First-principles data

Mo3ReS5Se3 (Cm, No. 8) / HSE / near-Fermi-level density of states (DOS, window half-width ≈ 0.4 eV) 0.193 states/eV per atom